- a-InGaO (In:Ga = 1:5), O atom (bonded to 1 In and 2 Ga at 1.81 to 2.10 Å), defect-free, melt-quenched sample 6: LAK on r²SCAN geometries (remark: such values missed their lab check; a learned potential made the glass) oxygen-17 quadrupolar coupling C_Q 4.66 MHz
- amorphous SiO$_2$ surface model (OH coverage = 4.1 nm⁻²), band of the symmetric Si-Cl stretch of Cl bonded to Si (one mode per cell) at the reacting site after the step O-H* + SiCl4 → O-SiCl3* + HCl, A$_{cell}$ = 1.5 nm²: rev-vdW-DF2 (remark: one small patch, and a learned potential made the glass; the product may have lower forms) average length of the stretching bonds 2.044 Å
- Ag/Rh(110) (single adatom): transition-state theory on r²SCAN+rVV10 with PBEsol's prefactor (remark: this method missed its lab check on barriers; the slab's magnetism may be an artefact) rate constant k$_{hop}$(25 °C) per path, easiest direction 130000 s⁻¹, rate constant k$_{hop}$(100 °C) per path, easiest direction 3.5e+06 s⁻¹, rate constant k$_{hop}$(250 °C) per path, easiest direction 1.6e+08 s⁻¹, rate constant k$_{hop}$(400 °C) per path, easiest direction 1.3e+09 s⁻¹
- polar o-phase (Pca21) ZrO$_2$ (011) film with 6 layers of metal ions and vacuum on both sides, polarization along c, per 38 Å² cell: 3 H$_2$O on each side, 1 H⁺ removed from the positive side and added to the negative side: r²SCAN on r²SCAN+rVV10 geometries (remark: not checked against measurements) surface energy σ (mean of both faces, relative to the crystal and free H2O at 0 K) -0.17 J m⁻², total energy referenced to the bulk monoclinic (P21/c) crystal and isolated H$_2$O molecules at T = 0 K -15.5 meV per cation
- pristine MgO (100) facet, Ti atom (bonded to 4 O, and to O of the surface) of intact adsorbed Ti(OiPr)4, coverage = 0.57/nm2: PBEsol ΔSCF on r²SCAN+rVV10 geometries (remark: not checked against measurements; less sure, as electrons probably drifted into a level that the hole pulls down; less sure for a transition metal in a compound) core-level Ti 2p3/2 binding-energy shift (relative to Ti bonded to 4 O in gaseous Ti(OiPr)4) -0.55 eV
- gaseous AsMe2(NEt2)⁺, doublet, cation of: (diethylamino)dimethylarsine: ωB97X-D3(BJ) energy of zero-point vibrations 5.861 eV
- triclinic ordered GeSe$_{0.75}$S$_{0.25}$ (space group No. 2), Bi$_{\mathrm{S}}$ defect, ordered compound, μ$_i$ set to the pure elements: rev-vdW-DF2 with HSE06 band edges (remark: not checked against measurements) formation energy with the Fermi level at midgap 1.76 eV, favoured charge state with the Fermi energy at the middle of the band gap -1 e
- SiClI$_3$(ads) → SiClI$_2$(ads) + I(ads) on CoSi$_2$(110) with mixed Co/Si termination: harmonic transition-state theory on RPBE//rev-vdW-DF2 (remark: the reactant is unbound in this method, so this means little) log10(k$_1$/s⁻¹), forward step, T = 200 °C 11.5, log10(k$_1$/s⁻¹), forward step, T = 300 °C 11.8, log10(k$_1$/s⁻¹), forward step, T = 400 °C 12.0
- Hf$_{0.5}$Zr$_{0.5}$O$_2$ (polar orthorhombic Pca2₁) doped with Ba on 3.12% of the cation sublattice and charge-balanced by vacancies on 1.56% of O sites, biaxially strained (-1%) (001) film, single Zr$_{16}$Hf$_{15}$BaO$_{63}$ SQS, coherent polarization reversal through the tetragonal structure: r²SCAN+rVV10 volume per cation at the transition state 33.46 Å^3, calculated E$_{gap}$ (at the transition state) 4.32 eV
- In-Ga-Zn oxide (amorphous, 1:4:1 metal atomic ratio), O atom (neighbours Ga at 1.83 Å (which has 4 O), Ga at 1.90 Å (4 O), Zn at 2.00 Å (4 O); 2.4 Å from the defect) at an O vacancy (charge +2; the missing O was bonded to 2 Ga and 1 Zn; nearest metals Ga at 2.3 Å, Zn at 2.4 Å, Ga at 2.6 Å, Ga at 3.5 Å and Ga at 3.6 Å): LAK ΔSCF on r²SCAN geometries (remark: not checked against measurements; a learned potential made the glass; without the cell's charged background, about 0.2 eV higher per unit of positive charge) E$_B$(O 1s) − ⟨E$_B$(O 1s, defect-free film)⟩ 0.66 eV
- a-GaZnO (Ga:Zn = 1:2), Ga atom (bonded to 4 O and 1 H; to 4 O without the defect; 1.79 Å from the defect) at interstitial H (charge -1; as H on metal; nearest metals Zn at 1.7 Å, Ga at 1.8 Å, Ga at 2.7 Å, Zn at 2.8 Å and Zn at 3.0 Å): LAK on r²SCAN geometries (remark: such values missed their lab check; a learned potential made the glass; usually not the lowest form at this charge; includes a lasting rearrangement of the glass; the sign means little, as η is near 1) ⁷¹Ga quadrupolar coupling constant C_Q 4.3 MHz
- Si(100)-(2×1), with one F on each dimer atom, etch step (*Si)2(*SiF)SiF + Cl2(g) → (*Si)2SiClF + *SiClF (Cl2 breaking the Si-Si dimer bond), 1.18 nm² cell: r²SCAN+rVV10 (remark: this method missed its lab check on barriers; a lower path may exist; for an etchant aimed at that atom, though a free one may go elsewhere; the molecule's second half may instead land elsewhere or escape) activation energy of the reverse reaction 3.92 eV
- monoclinic HfO$_2$, Cu$_{\mathrm{i}}$-In$_{\mathrm{Hf}}$ pair, charge -1, spin 1/2, about C1 symmetry, nucleus: O with 4 Hf at 2.12 to 2.30 Å, 2.89 Å from the atom with the most spin: HSE06 (remark: this charge is never the stable one) p-orbital spin population in the atom's PAW sphere 0.031 electrons
- (111) face of germanium capped with hydrogen atoms, reaction Ga(CH3)3(g) + H* → Ga(CH3)2* + CH4(g) (exchange with a surface group; the two bonds swap partners) at a surface Ge atom, lateral cell area of 1.25 nm²: r²SCAN+rVV10 (remark: not checked against measurements) adsorption energy before reaction (negative if bound) -0.41 eV, reaction energy ΔE, separated reactants → separated products -1.11 eV, E(adsorbed products) − E(separated reactants), before desorption -1.28 eV, energy cost of desorbing the gaseous product from the surface 0.17 eV
- 2H-MoTe$_2$ (P63/mmc) substitutionally doped with bromine to 4.1×10²⁰ cm⁻³ (1.56% of the tellurium sites), 3D bulk layered phase, charge-neutral ordered dopants, undoped r2SCAN+rVV10 cell, 3m dopant site, no spin-orbit: r²SCAN on r²SCAN+rVV10 geometries (remark: the same calculation in HSE06 missed its lab check; another form is close in energy, and other methods may prefer it) calculated host band gap change from the same number of free electrons alone (jellium countercharge, no dopant atoms) -0.001 eV
- hydrogen interstitial (H_i) in a-In-Ga-Zn-O with In:Ga:Zn = 1:3:6, number of atoms: 154, sample index: 1: r²SCAN + transition-state theory (remark: a learned potential made the glass; the activation energy is too high, to judge by measurements) log10 of the defect diffusivity in cm²/s, charge +1, 100 °C -15.8, log10 of the defect diffusivity in cm²/s, charge +1, 200 °C -12.8, log10 of the defect diffusivity in cm²/s, charge +1, 300 °C -10.9, log10 of the defect diffusivity in cm²/s, charge +1, 400 °C -9.5
- clean Cu(111) surface, C atom (bonded to H, N and 2 C; one of 2 alike) of intact adsorbed (di-sec-butylamino)silane, coverage = 1.14/nm2: r²SCAN ΔSCF on r²SCAN+rVV10 geometries (remark: not checked against measurements; the hole is probably overscreened in this small cell) core-level C 1s binding-energy shift (relative to C bonded to H, N and 2 C in gaseous SiH3(NsBu2), after adding the adsorbate-free surface's work function) -0.63 eV, final-state (screening) part of the C 1s shift (relative to C bonded to H, N and 2 C in gaseous SiH3(NsBu2), after adding the adsorbate-free surface's work function) -1.81 eV
- rutile GeO$_2$, Ni$_{\mathrm{Ge}}$ defect, total magnetization (μB): 0 for q = 0, 1 for q = -1: HSE06 (remark: from an extrapolated curve; such barriers missed their lab check, and real ones can be far lower) height of the crossing point above the initial-state minimum in the configuration coordinate diagram, electron capture at q = 0 0.61 eV
- cubic GaP (space group No. 216), As_Ga substitutional defect at a 90° Shockley partial with Ga core, Burgers vector 1/6⟨112⟩, line along ⟨110⟩, glide plane (111), core structure: glide set, with the double-period reconstruction, one defect per 15.4 Å of line: HSE06 on r²SCAN geometries (remark: the same calculation in r2SCAN missed its lab check in Si) binding energy to the dislocation in charge state 0 (positive = attractive) 1.55 eV
- bixbyite Y$_2$O$_3$, N$_{\mathrm{O}}$-Ge$_{\mathrm{Y}}$ pair, charge +1, spin 1/2, on the Y site with 6 O at a mean 2.28 Å, about C1 symmetry, nucleus: Y with 5 O at 2.18 to 2.34 Å and 1 N at 2.61 Å, 2.61 Å from the atom with the most spin: HSE06 (remark: the isotropic part lacks core polarization) isotropic hyperfine constant a of yttrium-89 -3.33 MHz, ⁸⁹Y dipolar hyperfine coupling constant T (A∥ = A$_{iso}$ + 2T) -2.50 MHz
- zinc-blende GaSb, V$_{\mathrm{Sb}}$ defect, most favourable atomic arrangement for each defect charge: r2SCAN (remark: not checked against measurements) algebraically smallest eigenvalue of P$_{ij}$, the elastic dipole tensor, in the +1 charge state with E$_F$ at the valence-band edge (positive if the crystal expands) -10.9 eV, intermediate principal component of the defect elastic dipole in charge state +1, Fermi energy at the valence-band maximum, positive for a defect that expands the host -1.1 eV, P$_1$ in the +1 charge state for E$_F$ = E$_v$ (elastic dipole principal values ordered P$_1$ ≥ P$_2$ ≥ P$_3$, positive for dilatation of the crystal) 0.1 eV
- gas-phase ligand exchange between B(CH$_3$)$_3$ and GeH$_4$ to form BH(CH$_3$)$_2$ and GeH$_3$CH$_3$: transition-state theory with Eckart tunneling on ωB97M-V//ωB97X-D3(BJ) (remark: not checked against measurements) log₁₀[k$_∞$(100 °C)/(cm³ molec⁻¹ s⁻¹)] -34.6, log₁₀[k$_∞$(200 °C)/(cm³ molec⁻¹ s⁻¹)] -30.2, log₁₀[k$_∞$(300 °C)/(cm³ molec⁻¹ s⁻¹)] -27.3, log₁₀[k$_∞$(400 °C)/(cm³ molec⁻¹ s⁻¹)] -25.3
- bilayer of GaSe-type GaInTe2 (Te-Ga-In-Te from the bottom) on GaSe-type GaInTe2 (Te-In-Ga-Te from the bottom) in AbbA CbbC stacking, sites labeled bottom to top, uppercase for anions and lowercase for cations: LDA (remark: not checked against measurements) E − E(AbbA BaaB) -16.52 meV per unit cell, interlayer spacing d (between the facing atomic planes) 3.064 Å, rigid-layer shear mode frequency 17.4 1/cm, rigid-layer compressional mode frequency 20.8 1/cm
- reaction Ru(acac)2(CO)2* → Ru(acac)2(CO)* + CO* on Ru(0001) precovered with 3.8 NH per nm², 1.59 nm² cell, acac: acetylacetonate: optB88-vdW//rev-vdW-DF2 (remark: the same calculation in rev-vdW-DF2 missed its lab check on clean surfaces' barriers; any barrier to entering the layer is left out) saddle-point energy with respect to the gaseous reactant -2.19 eV
- Al$_2$Se$_2$Te monolayer, α-In$_2$Se$_3$ structure, selenium-aluminum-selenium-aluminum-tellurium from the bottom, polar start, lower cation fourfold and upper cation sixfold coordinated, relaxed: r2SCAN (remark: not checked against measurements) VBM relative to the vacuum level above -5.451 eV, CBM vs. vacuum (top surface) -4.740 eV
- 2H-AlN, vanadium-for-Al substitution, charge 0, spin 1, about C3v symmetry, nucleus: V with 4 N at 1.96 to 2.01 Å, part of the defect and with the most spin: PBEsol on HSE06 geometries (remark: transition-metal guests' couplings missed their lab check; the orbital term is left out, and may be large) ⁵¹V isotropic HFCC -85.3 MHz, ⁵¹V anisotropic hyperfine coupling constant b (A$_∥$ = A$_{iso}$ + 2b) 13.1 MHz
- 4H-SiC, V$_{\mathrm{C}}$-P$_{\mathrm{C}}$ pair, on two quasi-cubic C lattice sites, total spin moment 0 μB in the +3 charge state and 1 μB in the +2 charge state: HSE06 (remark: the pair isn't bound at some charges) mass-weighted displacement ΔQ between charge states +3 and +2 1.71 amu^½ Å, ΔR$_{max}$ between charge states +3 and +2 0.21 Å
- cubic TaKO$_3$ (space group No. 221), cubic perovskite, ideal tensile test along [111], cell free to relax under zero stress in the other components: r2SCAN (remark: run without spin, though a magnetic state lies lower at the highest stress; past the first instability in r2SCAN) lowest phonon frequency at 1% tensile strain (small-supercell wavevectors, translational modes excluded, negative if imaginary) -0.76 THz, lowest phonon frequency at 2.5% tensile strain (small-supercell wavevectors, translational modes excluded, negative if imaginary) -2.35 THz, lowest phonon frequency at 5% tensile strain (small-supercell wavevectors, translational modes excluded, negative if imaginary) -3.95 THz, lowest phonon frequency at 10% tensile strain (small-supercell wavevectors, translational modes excluded, negative if imaginary) -6.40 THz, lowest phonon frequency at 17.5% tensile strain (small-supercell wavevectors, translational modes excluded, negative if imaginary) -10.32 THz, lowest phonon frequency at 27.5% tensile strain (small-supercell wavevectors, translational modes excluded, negative if imaginary) -15.35 THz
- amorphous In-Zn oxide (In:Zn = 2:1), O atom (of a hydroxyl; neighbours In at 2.18 Å (which has 5 O), In at 2.22 Å (4 O), In at 2.59 Å (6 O); H at 0.991 Å; 0.99 Å from the defect) at an O vacancy holding two H (charge +2; as one H on metal and a hydroxyl; the missing O was bonded to 4 In; nearest metals In at 1.9 Å, In at 2.4 Å, In at 2.5 Å, In at 2.9 Å and Zn at 3.5 Å): r²SCAN ΔSCF (remark: a learned potential made the glass; without the cell's charged background, about 0.2 eV higher per unit of positive charge) E$_B$(O 1s) − ⟨E$_B$(O 1s, defect-free film)⟩ 1.41 eV
- In-Ga-Zn oxide (amorphous, 2:1:3 metal atomic ratio), In atom (bonded to 5 O and 1 H; to 6 O without the defect; 2.19 Å from the defect) at an O vacancy holding one H (charge -1; as H on metal; the missing O was bonded to 2 In, 1 Ga and 1 Zn; nearest metals In at 2.0 Å, In at 2.2 Å, Zn at 2.5 Å, Ga at 3.0 Å and Zn at 3.1 Å): r2SCAN (remark: not checked against measurements; a learned potential made the glass; metals trap two of the electrons, and in HSE06 such forms are almost never as stable as charge +1; without the cell's charged background, about 0.2 eV higher per unit of positive charge; with the core hole its sign may differ) In 1s XPS binding energy shift (initial-state approximation) referenced to the mean of all In sites in the defect-free film 0.01 eV, initial-state chemical shift of the In 1s XPS binding energy from the same atom's defect-free value 0.24 eV
- aqueous cleavage of the Ge-O bond of Ge(OH)3-OSiH3 (a cluster model of SiGe's oxide) by oxalic acid, associative attack at 1 molar etchant, with 3 more water molecules included explicitly: ωB97M-V/SMD//B3LYP-D4 (remark: this method missed its lab check) electronic energy of the sixth intermediate relative to the separated reactants (adduct) -44.8 kJ/mol, electronic energy of the seventh transition state relative to the separated reactants (Ge-O breaks) -43.3 kJ/mol, electronic energy of the product complex relative to the isolated reactants -55.5 kJ/mol
- polar o-ZrO$_2$ co-doped on the cation sublattice with Ca (3.12%) and W (3.12%), mechanically free, single SQS configuration Zr$_{30}$CaWO$_{64}$, uniform polarization flip, spacer layers turn polar and polar layers turn into spacers: HSE06 on r²SCAN+rVV10 geometries (remark: not checked against measurements) ferroelectric switching barrier 30.8 meV per formula unit